r²SCAN+D4 gives As substituting for Se (site 1 of 3) in Hg4Zn2Se3Te3 (Pm) (1 in 6) a substitution energy of 1.18 eV.